{"formula": "hexagonal ordered W0.5Mo0.5Se2", "sg": "#187", "case": "neutral Se vacancy (next to 3 Mo), -1.2% biaxial strain in the (0001) plane, 24-atom supercell", "xc": "PBE+D3(BJ)", "mean outward shift of the defect site's first shell of neighbours [Å]": -0.048, "largest shift of a host atom [Å]": 0.060}